Pt6Pb2P(001) [I4/mmm] by PET-MAD, on a structure that it relaxed and DFT didn't -> carbon adatom adsorption energy Ead predicted by an ML potential on its own relaxed structure 3.53 eV, CH3 adsorption energy from relaxation with a machine-learned potential 0.61 eV, adsorption energy difference E_ads(C) − E_ads(CH3) from MLIP relaxations 2.92 eV
LaIrGa(101) [Pnma] by learned potential, on a structure that it relaxed and DFT didn't -> carbon adatom adsorption energy Ead predicted by an ML potential on its own relaxed structure 2.12 eV, oxygen adatom adsorption energy Ead predicted by an ML potential on its own relaxed structure -1.83 eV, difference in adsorption energies Ead(C) − Ead(O) predicted by an ML potential on its own relaxed structures 3.95 eV